According to TASK, V_Si close to the interface between nitrided SiO$_2$ and the polar faces of 4H-SiC (0.6 Å into the 4H-SiC from interface 1, the Si face, (0001), of 4H-SiC against nitrided SiO2, at a site bonded to 3 C + 1 N) (remark: one site in one model; shallow levels aren't counted; the defect moves or rebonds away from this site; a broken-symmetry spin state) has a stable charge with the Fermi level at the VBM of 4H-SiC of 2 e and a stable charge with the Fermi level at the CBM of 4H-SiC of -3 e.